DFT results

rhombohedral ordered Si₀.₅Ge₀.₅ (space group R3̄m), phosphorus atom occupying a germanium lattice site (P_Ge), biaxially strained by -1% in the (0001) plane ({111} in cubic notation), substituted fraction 1/14 | DFT (PBEsol) | substitutional energy: 0.21 eV
Ti2CN (space group I41/amd), P substituting for N, 1 in 8 | DFT (PBE) | substitutional energy: 3.42 eV
hexagonal Lu4 P2 S3 (space group P6̄m2), silicon atom occupying a phosphorus lattice site (Si_P) (site 2 of 2), substituted fraction x = 1/6 | DFT-LDA (remark: doubtful: it includes the strain energy of another functional's geometry) | substitutional energy: 1.64 eV
hexagonal B4 Mo1 Nb1 (space group P6/mmm), tantalum atom occupying a niobium lattice site (Ta_Nb), substituted fraction x = 1/4 | vdW-DF-C09 (remark: doubtful: it includes the strain energy of another functional's geometry) | substitutional energy: 0.19 eV
cubic Cl6 Rb2 Sb1 (space group Fm3̄m), sulfur atom occupying a chlorine lattice site (S_Cl), substituted fraction x = 1/24 | PBE+D3(BJ) (remark: doubtful: it includes the strain energy of another functional's geometry) | substitutional energy: 1.90 eV
rhombohedral Fe1 Ni1 (space group R3̄m), palladium atom occupying a nickel lattice site (Pd_Ni), substituted fraction x = 1/16 | DFT (PBEsol) | substitutional energy: 0.23 eV
bct Sn (space group I4/mmm), substitutional indium atom (In_Sn), substituted fraction x = 1/32 | PET-OMat-S (machine-learned potential) | substitutional energy: 0.02 eV
2H-WS2 (space group P63/mmc), As substituting for S, 1 in 16 | PET-OMAD-S (machine-learned potential) (remark: doubtful: it includes the strain energy of another functional's geometry) | substitutional energy: 1.63 eV
Cu2ZnSnS4 (space group I-42m), Sb substituting for Sn, 1 in 4 | DFT (PBE) (remark: doubtful: it includes the strain energy of another functional's geometry) | substitutional energy: 1.13 eV
monoclinic ordered MoSeTe₀.₂₅S₀.₇₅ (space group Cm), arsenic atom occupying a selenium lattice site (As_Se) (site 1 of 4), substituted fraction x = 1/8 | DFT-LDA (remark: doubtful: it includes the strain energy of another functional's geometry) | substitutional energy: 1.45 eV
CsCl-type SiCo (space group Pm3̄m), lithium atom occupying a cobalt lattice site (Li_Co), substituted fraction x = 1/16 | DFT (PBE) | substitutional energy: 1.01 eV
rhombohedral F3 In1 (space group R3̄c), cadmium atom occupying an indium lattice site (Cd_In), substituted fraction x = 1/8 | DFT (PBEsol) (remark: doubtful: it includes the strain energy of another functional's geometry) | substitutional energy: 4.14 eV